Simulation summary

- Ag2GeS3 (space group Cm, no. 8), Pb-for-Ag substitution (PbAg), 1 in every 12 substituted: r2SCAN+rVV10+SOC (remark: doubtful: it includes the strain energy of another functional's geometry) ΔE_sub 0.57 eV
- rutile germanium dioxide, Mg-for-Ge substitution (MgGe), 1 in every 8 substituted: LDA (remark: doubtful: it includes the strain energy of another functional's geometry) ΔE_sub 2.00 eV